Simulation summary

According to HSE12s, Ni2H in No. 164 has a density of states within about 0.2 eV of the Fermi level of 0.309 states/eV per atom, a spin polarisation near the Fermi level of -70.53 % and a largest spin moment on one atom of 1.056 μB. At the MS-PBEl level, Ag substituting for Bi in Ga2SnBi2 in I4/mmm (1 in 10) (remark: doubtful: it includes the strain energy of another functional's geometry) shows a substitution energy of 0.21 eV. According to LDA, MgBeSi2P4 in No. 82 has a calculated band gap of 1.28 eV. According to HSE06, the (100) surface of BiPO4 in Cmcm (10.5 Å film) has a mean distance to the nearest neighbour of 1.665 Å, a distance between the film's outermost nuclei of 9.304 Å and a shortest distance between two atoms of 1.520 Å.